Computed values

PBEsol on HSE06 geometries gives the (N_O–Liᵢ) defect complex in m-hafnium oxide (q = -1, S = 1/2, 4-fold coordinated O site with a mean Hf–O distance of 2.20 Å, approximate C1 symmetry) (remark: this charge is never the stable one) an integrated spin density summed over all Hf sites of 0.55 electrons, an integrated spin density summed over all Li sites of 0.13 electrons, an integrated spin density summed over all N sites of 0.00 electrons and an integrated spin density summed over all O sites of 0.32 electrons.